Simulation summary

At the r²SCAN level, Ca3Ta on amorphous HfSiO4 (remark: a learned potential made the glass; this method failed a lab check: effective work function on HfO₂) shows an effective work function of 3.63 eV.

According to r²SCAN, a Mo3Ag/a-HfO2 gate stack (remark: a learned potential made the glass; this method failed a lab check: effective work function on HfO₂) has an effective work function of 3.86 eV.

At the r²SCAN level, a Ca/a-Al2O3 gate stack (remark: a learned potential made the glass; this method failed a lab check: effective work function on HfO₂) shows an effective work function of 3.26 eV.

According to r²SCAN, a CrCu/a-ZrO2 gate stack (remark: a learned potential made the glass; this method failed a lab check: effective work function on HfO₂) has an effective work function of 4.05 eV.

At the r²SCAN level, a Ta3Ca/a-SiO2 gate stack (remark: a learned potential made the glass) shows an effective work function of 3.10 eV, a workfunction of the detached gate metal of 2.65 eV and an unrelaxed interfacial separation energy per unit area of 2.18 J/m^2.

At the r²SCAN level, a Ca3Ni/a-HfO2 gate stack (remark: a learned potential made the glass; this method failed a lab check: effective work function on HfO₂) shows an effective work function of 3.26 eV.

At the r²SCAN level, a Mg3Sn/a-HfSiO4 gate stack (remark: a learned potential made the glass; this method failed a lab check: effective work function on HfO₂) shows an effective work function of 3.63 eV.

According to r²SCAN, CuHf on amorphous HfO2 (remark: a learned potential made the glass; this method failed a lab check: effective work function on HfO₂) has an effective work function of 3.53 eV.

At the r²SCAN level, a MoW/a-ZrO2 gate stack (remark: a learned potential made the glass; this method failed a lab check: effective work function on HfO₂) shows an effective work function of 3.94 eV.

According to r²SCAN, a Sr3Hf/a-SiO2 gate stack (remark: a learned potential made the glass) has an effective work function of 2.95 eV and a workfunction of the detached gate metal of 2.53 eV.

According to r²SCAN, a MoNb/a-HfSiO4 gate stack (remark: a learned potential made the glass; this method failed a lab check: effective work function on HfO₂) has an effective work function of 4.02 eV.

At the r²SCAN level, an IrW/a-SiO2 gate stack (remark: a learned potential made the glass) shows an effective work function of 4.35 eV, a workfunction of the detached gate metal of 4.68 eV and an unrelaxed interfacial separation energy per unit area of 1.06 J/m^2.

At the r²SCAN level, a Nb3Sb/a-Al2O3 gate stack (remark: a learned potential made the glass; this method failed a lab check: effective work function on HfO₂) shows an effective work function of 4.06 eV.

At the r²SCAN level, a Zr3La/a-Al2O3 gate stack (remark: a learned potential made the glass; this method failed a lab check: effective work function on HfO₂) shows an effective work function of 3.40 eV.

At the r²SCAN level, Ta3In on amorphous ZrO2 (remark: a learned potential made the glass; this method failed a lab check: effective work function on HfO₂) shows an effective work function of 3.95 eV.

According to r²SCAN, a ScZr/a-Al2O3 gate stack (remark: a learned potential made the glass; this method failed a lab check: effective work function on HfO₂) has an effective work function of 3.60 eV.

According to r²SCAN, an AlGa/a-ZrO2 gate stack (remark: a learned potential made the glass; this method failed a lab check: effective work function on HfO₂) has an effective work function of 3.75 eV.

According to r²SCAN, a Sb3Si/a-ZrO2 gate stack (remark: a learned potential made the glass; this method failed a lab check: effective work function on HfO₂) has an effective work function of 4.37 eV.

According to r²SCAN, a HfRu/a-ZrO2 gate stack (remark: a learned potential made the glass; this method failed a lab check: effective work function on HfO₂) has an effective work function of 3.87 eV.

According to r²SCAN, Rh3Si on amorphous HfO2 (remark: a learned potential made the glass; this method failed a lab check: effective work function on HfO₂) has an effective work function of 4.54 eV.

According to r²SCAN, an AuMg/a-HfO2 gate stack (remark: a learned potential made the glass; this method failed a lab check: effective work function on HfO₂) has an effective work function of 3.56 eV.

According to r²SCAN, a Tc3Au/a-HfSiO4 gate stack (remark: a learned potential made the glass; this method failed a lab check: effective work function on HfO₂) has an effective work function of 4.60 eV.